* MgPb$_{3}$S$_{2}$Se$_{2}$ (space group R3m), (11$\bar{2}$0) surface, film thickness 6.2 Å: DFT (PBEsol) calculated band gap 0.7 eV